Computed values

B2PAs in I-42d, +0.8% uniaxial strain along [001]
functional: r2SCAN+rVV10
calculated minimum vertical band gap: 1.618 eV

F5H2NTe in P2_1
functional: TASK
calculated minimum vertical band gap: 3.890 eV

C2N2S2Se in Pnma, under 1 GPa pressure
functional: rVV10
calculated minimum vertical band gap: 1.969 eV

Au2O4Zn in I4_1/a
functional: PBEsol
calculated minimum vertical band gap: 1.233 eV